First-principles data

Within r2SCAN, C15 HfFe₂ (Fd3̄m) is found to have a volume that the moments add of 9.44 % and a magnetic deformation of 1.79 %.